{"formula": "amorphous In-Ga-Zn oxide (In:Ga:Zn = 2:1:2)", "case": "In atom (bonded to 5 O; 3.43 Å from the defect) at an O vacancy holding two H (charge 0; as two H on metals; the missing O was bonded to 2 In, 1 Ga and 1 Zn; nearest metals Zn at 1.9 Å, In at 2.2 Å, Ga at 2.3 Å, In at 2.6 Å and Zn at 3.1 Å)", "xc": "DFT-r2SCAN", "remark": "not checked against measurements; a learned potential made the glass; includes a lasting rearrangement of the glass; with the core hole its sign may differ", "initial-state chemical shift of the In 1s binding energy from its mean in the defect-free film [eV]": 0.27, "In 1s BE shift (initial state only, same atom, defective minus pristine) [eV]": 0.28}
{"formula": "α-cristobalite SiO2(101) surface with 4.9 single silanol groups per nm²", "case": "band of the symmetric Si-O stretch of O bonded to C and Si (mixed with the motion of the slab's own bonds; the lower in wavenumber of 2 such; one mode per cell) at the reacting site after the step O-H* + SiPh(OMe)3 → O-SiPh(OMe)2* + MeOH, 1.6 nm² cell", "xc": "rev-vdW-DF2", "remark": "such values missed their lab check in r2SCAN+rVV10; the product may have lower forms; less sure, as it couples to atoms that were held", "harmonic normal-mode frequency [cm^-1]": 634}
{"formula": "the gas-phase dissociative electron attachment e⁻ + AlMe2(acac) → AlMe2⁻ + acac", "case": "acac: acetylacetonato", "xc": "r²SCAN-D4//ωB97X-D3(BJ)", "remark": "not checked against measurements", "thermodynamic energy threshold E_thr at 0 K [eV]": 5.07}
{"formula": "bare α-Al2O3 (0001) substrate", "case": "surface Al atom (bonded to 3 O, and to F of the adsorbate; 0.2 Å above the adsorbate-free surface's top heavy atom) beside intact adsorbed CF3COOH, coverage 0.73 per nm²", "xc": "PBEsol ΔSCF on r²SCAN+rVV10 geometries", "remark": "its lab check passed, but had no case like this; at best metastable, as a reacted form is lower; a bond of the surface opens", "Al 2p3/2 chemical shift referenced to the substrate's own Al 2p3/2 line [eV]": 0.37}
{"formula": "4H-SiC", "case": "indium dopant on a silicon site, 4H polytype, charge 0, spin 1/2, on the hexagonal site of Si, about C1 symmetry, nucleus: Si with 4 C at 1.86 to 1.90 Å, 1.86 Å from the atom with the most spin", "xc": "PBEsol on HSE06 geometries", "remark": "the isotropic part lacks core polarization", "Si-29 contact hyperfine constant [MHz]": 11.9, "axial spin-dipolar term b of the ²⁹Si A-tensor (A∥ = a_iso + 2b) [MHz]": -1.88}
{"formula": "Si4O5N2 (amorphous)", "case": "one HF molecule, at one cell's lowest site, centred 2.47 Å from the nearest atom of the undisturbed glass, closest contact H to O 1.61 Å", "xc": "r²SCAN on r²SCAN+rVV10 geometries", "remark": "not checked against measurements; a learned potential made the glass; for the intact gas, which may also react with the glass", "solution energy (relative to the free gas, negative if bound) [eV]": -0.37}
{"formula": "unsupported 8-cation-layer (101) slab cleaved from ferroelectric o-HfO2 (Pca21)", "case": "polar axis c, in-plane lattice relaxed, with areas as cut, with 1 × (OH⁻ added on the positive face and H⁺ added on the negative face) per 36 Å² cell", "xc": "one-shot HSE06 on r²SCAN+rVV10 orbitals and geometries", "remark": "not checked against measurements; sensitive to the arrangement of H; the k-mesh can miss a band edge", "E_vac − E_CBM(bulk) at the positive polar face [eV]": 0.89, "bulk-referenced electron affinity (negative polarization face) [eV]": 0.88}
{"formula": "δ-Ga", "case": "r2SCAN structure", "xc": "r²SCAN + spin-orbit coupling", "Fermi velocity averaged over the Fermi surface [×10⁵ m/s]": 10.2}